Simulation summary

Q: What does HISS give for V_O filled by one H in amorphous InGaZnO4 (cooling rate = 270 K/ps) (E_F = E_CBM, μ referenced to ½O2 and ½H2) (remark: a learned potential made the glass; not checked against measurements; some of its traps are shallow in r2SCAN, and may ionise in a larger cell)?
A: The SD of E_form over sites (charge state -1) is 0.68 eV.

Task: estimate the r²SCAN result for the O-site Cl dopant in amorphous InGaZnO (In/Ga/Zn = 5/1/6) (E_F = E_CBM, μ referenced to ½Cl2 and ½O2) (remark: a learned potential made the glass; not checked against measurements; some sites trap no further electrons).
Answer: SD of E_form over sites (charge state +1) 0.35 eV

Q: What does HSE06 (relaxed in HSE06) give for an O vacancy occupied by a single H atom in amorphous In-Ga-Zn-O (In:Ga:Zn = 2:1:3) (E_F = E_CBM, μ referenced to ½O2 and ½H2) (remark: a learned potential made the glass; not checked against measurements)?
A: The SD of E_form over sites (charge state +1) is 0.39 eV.

Q: What does HISS give for H interstitial in amorphous In-Zn-O (In:Zn = 5:1) (E_F at the CBM, referenced to ½H2) (remark: a learned potential made the glass; not checked against measurements)?
A: The SD of E_form over sites (charge state +1) is 0.30 eV and the standard deviation of the formation energy over sites in charge state -1 (only hydride configurations counted for charge -1) is 0.39 eV.

Q: What does HISS give for an O vacancy holding one H in amorphous In-Ga-Zn oxide (In:Ga:Zn = 2:3:1) (Fermi level at the conduction band minimum, against ½O2 and ½H2) (remark: a learned potential made the glass; not checked against measurements; some of its traps are shallow in r2SCAN, and may ionise in a larger cell)?
A: The SD of E_form over sites (charge state -1) is 0.61 eV.

Task: estimate the r²SCAN result for interstitial H in a non-crystalline In-Ga-Zn mixed oxide (In:Ga:Zn = 1:3:2 by moles of metal) (E_F at the CBM, referenced to ½H2) (remark: a learned potential made the glass; not checked against measurements; some of its traps are shallow in r2SCAN, and may ionise in a larger cell).
Answer: SD of E_form over sites (charge state -1) 0.27 eV

Q: What does HSE06 give for interstitial F in amorphous In-Ga-Zn oxide (In:Ga:Zn = 1:3:6) (Fermi level at the conduction band minimum, against ½F2) (remark: a learned potential made the glass; not checked against measurements)?
A: The SD of E_form over sites (charge state -1) is 0.32 eV.

Task: estimate the r²SCAN result for an O vacancy holding two H in amorphous In-Ga-Zn oxide (In:Ga:Zn = 4:2:3) (Fermi level at the conduction band minimum, against ½O2 and ½H2) (remark: a learned potential made the glass; not checked against measurements).
Answer: SD of E_form over sites (charge state +2) 0.30 eV and SD of E_form over sites (charge state 0) 0.34 eV

Q: What does HSE06 (relaxed in HSE06) give for interstitial H in a non-crystalline In-Ga-Zn mixed oxide (In:Ga:Zn = 1:2:1 by moles of metal) (E_F at the CBM, referenced to ½H2) (remark: a learned potential made the glass; not checked against measurements; some of its traps are shallow in r2SCAN, and may ionise in a larger cell)?
A: The SD of E_form over sites (charge state -1) is 0.39 eV.

Q: What does HSE06 (relaxed in HSE06) give for an O vacancy holding two H in amorphous In-Ga oxide (In:Ga = 1:2) (Fermi level at the conduction band minimum, against ½O2 and ½H2) (remark: a learned potential made the glass; not checked against measurements)?
A: The SD of E_form over sites (charge state +2) is 0.32 eV and the SD of E_form over sites (charge state 0) is 0.40 eV.

Q: What does DD-PBE0 give for interstitial H in amorphous In-Ga-Zn oxide (In:Ga:Zn = 1:1:2) (Fermi level at the conduction band minimum, against ½H2) (remark: a learned potential made the glass; not checked against measurements)?
A: The SD of E_form over sites (charge state +1) is 0.23 eV and the standard deviation of the formation energy over sites in charge state -1 (only hydride configurations counted for charge -1) is 0.29 eV.

Task: estimate the HISS result for N on O's site in amorphous In-Zn oxide (In:Zn = 1:3) (Fermi level at the conduction band minimum, against ½N2 and ½O2) (remark: a learned potential made the glass; not checked against measurements, and a related check on crystals missed).
Answer: SD of E_form over sites (charge state +1) 0.52 eV and SD of E_form over sites (charge state -1) 0.27 eV

Q: What does r²SCAN give for Cl_i in a-In2O3 (E_F at the CBM, referenced to ½Cl2) (remark: a learned potential made the glass; not checked against measurements)?
A: The SD of E_form over sites (charge state -1) is 0.44 eV.

Task: estimate the r²SCAN result for interstitial Cl in amorphous In-Ga oxide (In:Ga = 1:5) (Fermi level at the conduction band minimum, against ½Cl2) (remark: a learned potential made the glass; not checked against measurements).
Answer: SD of E_form over sites (charge state -1) 0.43 eV

Q: What does r²SCAN give for H_O in a-InZnO (In:Zn = 1:5) (E_F = E_CBM, μ referenced to ½O2 and ½H2) (remark: a learned potential made the glass; not checked against measurements; some of its traps are shallow in r2SCAN, and may ionise in a larger cell)?
A: The SD of E_form over sites (charge state -1) is 0.51 eV.

Q: What does HISS give for nitrogen incorporated in place of oxygen in an amorphous In-Zn-O network (In-to-Zn ratio of 2 to 1) (E_F = E_CBM, μ referenced to ½N2 and ½O2) (remark: a learned potential made the glass; not checked against measurements, and a related check on crystals missed; a single hole may be bound too weakly)?
A: The SD of E_form over sites (charge state 0) is 0.24 eV.

Q: What does HSE06 give for an O vacancy occupied by a single H atom in amorphous In-Ga-Zn-O (In:Ga:Zn = 5:1:3) (E_F = E_CBM, μ referenced to ½O2 and ½H2) (remark: a learned potential made the glass; not checked against measurements; some of its traps are shallow in r2SCAN, and may ionise in a larger cell)?
A: The SD of E_form over sites (charge state -1) is 0.36 eV.

Task: estimate the r²SCAN result for the O-site F dopant in amorphous InGaZnO (In/Ga/Zn = 3/2/1) (E_F = E_CBM, μ referenced to ½F2 and ½O2) (remark: a learned potential made the glass; not checked against measurements).
Answer: SD of E_form over sites (charge state +1) 0.28 eV

Q: What does DD-PBE0 give for nitrogen incorporated in place of oxygen in an amorphous Ga-Zn-O network (Ga-to-Zn ratio of 1 to 5) (E_F = E_CBM, μ referenced to ½N2 and ½O2) (remark: a learned potential made the glass; not checked against measurements, and a related check on crystals missed)?
A: The SD of E_form over sites (charge state +1) is 0.60 eV and the SD of E_form over sites (charge state -1) is 0.29 eV.

Q: What does HSE06 (relaxed in HSE06) give for interstitial Cl in amorphous In-Ga oxide (In:Ga = 3:1) (Fermi level at the conduction band minimum, against ½Cl2) (remark: a learned potential made the glass; not checked against measurements)?
A: The SD of E_form over sites (charge state -1) is 0.27 eV.

Task: estimate the DD-PBE0 result for nitrogen incorporated in place of oxygen in an amorphous In-Zn-O network (In-to-Zn ratio of 1 to 1) (E_F = E_CBM, μ referenced to ½N2 and ½O2) (remark: a learned potential made the glass; not checked against measurements, and a related check on crystals missed).
Answer: SD of E_form over sites (charge state +1) 0.42 eV and SD of E_form over sites (charge state -1) 0.17 eV

Task: estimate the DD-PBE0 result for interstitial Cl in a non-crystalline In-Ga-Zn mixed oxide (In:Ga:Zn = 10:1:1 by moles of metal) (E_F at the CBM, referenced to ½Cl2) (remark: a learned potential made the glass; not checked against measurements).
Answer: SD of E_form over sites (charge state -1) 0.51 eV

Task: estimate the HSE06 result for the O-site F dopant in amorphous InGaZnO (In/Ga/Zn = 2/1/2) (E_F = E_CBM, μ referenced to ½F2 and ½O2) (remark: a learned potential made the glass; not checked against measurements; some sites trap no further electrons).
Answer: SD of E_form over sites (charge state +1) 0.33 eV

Task: estimate the HSE06 result for oxygen vacancy in amorphous In–Ga–Zn–O (In:Ga:Zn = 4:1:1) (E_F at the CBM, referenced to ½O2) (remark: a learned potential made the glass; not checked against measurements).
Answer: SD of E_form over sites (charge state +2) 0.58 eV